First-principles data

Task: estimate the r²SCAN result for In migration by the interstitial mechanism in NbB2 [P6/mmm].
Answer: m_In at the TS 0 μ_B, relaxation volume at the saddle point 31.7 Å^3, minimum In-B distance at the transition state 2.17 Å and minimum In-Nb distance at the transition state 2.55 Å